1. SrCaSn2O6 (P4/mmm): WC (remark: doubtful) directional harmonic mean hole mass ⟨1/mh*⟩⁻¹ 1.024 m_0
2. SnHfPb2O6 (P4/mmm), 5 GPa: DFT-r2SCAN (remark: doubtful) directional harmonic mean hole mass ⟨1/mh*⟩⁻¹ 0.524 m_0
3. Mo2S3Se (P3m1): DFT (LDA) directional harmonic mean hole mass ⟨1/mh*⟩⁻¹ 0.831 m_0
4. Ti2SrBaO6 (Pmm2): DFT-PBE (remark: doubtful) directional harmonic mean hole mass ⟨1/mh*⟩⁻¹ 1.252 m_0
5. Ag6Cl5I (Cmmm): DFT-PBE directional harmonic mean hole mass ⟨1/mh*⟩⁻¹ 0.496 m_0
6. Ge5Si11 (Pm), (001) biaxial strain, ε = +0.5%: DFT-r2SCAN directional harmonic mean hole mass ⟨1/mh*⟩⁻¹ 0.175 m_0, total energy per atom referenced to zero strain 0.659 meV atom⁻¹, average in-plane normal stress (+ tensile, − compressive) 1.097 GPa
7. tetragonal SnPbF4: rVV10 (remark: doubtful) directional harmonic mean hole mass ⟨1/mh*⟩⁻¹ 2.135 m_0
8. Ba2SiN2Cl2 (C2/m): DFT-PBE (remark: doubtful) directional harmonic mean hole mass ⟨1/mh*⟩⁻¹ 2.399 m_0
9. GaAlP2 (P-4m2), -1.6% biaxial strain in the (100) plane: RPBE+D3 directional harmonic mean hole mass ⟨1/mh*⟩⁻¹ 0.290 m_0, total energy per atom referenced to zero strain 5.962 meV atom⁻¹, average in-plane normal stress (+ tensile, − compressive) -2.874 GPa
10. BiSbO4 (Cmmm), +1.6% biaxial strain in (001), no Poisson relaxation: DFT-PBEsol directional harmonic mean hole mass ⟨1/mh*⟩⁻¹ 0.693 m_0, total energy per atom referenced to zero strain 6.834 meV atom⁻¹, average in-plane normal stress (+ tensile, − compressive) 5.005 GPa
11. WSeTe, two-dimensional (2D) nanosheet, in-plane strain: +2%, biaxial: r²SCAN+D3(BJ) (remark: doubtful) directional harmonic mean hole mass ⟨1/mh*⟩⁻¹ 3.173 m_0
12. GaScBa2O4F2 (I4/mmm): DFT (LDA) (remark: doubtful) directional harmonic mean hole mass ⟨1/mh*⟩⁻¹ 1.091 m_0
13. Ge3Si3N8 (R3), -1% biaxial strain in the (10-10) plane: DFT-PBEsol (remark: doubtful) directional harmonic mean hole mass ⟨1/mh*⟩⁻¹ 1.404 m_0, total energy per atom referenced to zero strain 3.040 meV atom⁻¹
14. Hf2SSe3 (C2): DFT-PBE directional harmonic mean hole mass ⟨1/mh*⟩⁻¹ 2.018 m_0
15. AlIn2YO6 (R3): DFT-PBEsol (remark: doubtful) directional harmonic mean hole mass ⟨1/mh*⟩⁻¹ 3.103 m_0
16. Hg2CdMg2Te5 (I-4m2), +3% biaxial strain in (110), no Poisson relaxation: DFT-PBE directional harmonic mean hole mass ⟨1/mh*⟩⁻¹ 0.142 m_0